RbCdCO3F (P-6m2); GGA-PBEsol; effective mass of electrons 0.39 m_0
trigonal LaScWO6 (P312); r²SCAN (remark: doubtful); effective mass of electrons 3.15 m_0